CdTlSbBr6 in P312 / LDA / direction-averaged hole mass mh (harmonic mean): 2.002 mₑ
lithium gallium nitride in Ia-3, -1% equibiaxial strain in (110) / r2SCAN+D3(BJ) / direction-averaged hole mass mh (harmonic mean): 0.719 mₑ
CH6BF4N3 in R3m, at a pressure of 1 GPa / LDA / direction-averaged hole mass mh (harmonic mean): 3.278 mₑ
Al3GaInP5 in R3m, (0001) biaxial strain, ε∥ = +3.6%, ε⊥ = 0 / LDA / direction-averaged hole mass mh (harmonic mean): 0.255 mₑ